Calculated properties

compound & symmetry & theory & formation energy per atom [eV per atom] \\
\hline
TiWAl10 & P312 & DFT-PBEsol & -0.2 \\
Ti3Nb3Pb2 & R32 & PET-OMat-S (machine-learned potential) & 0.0 \\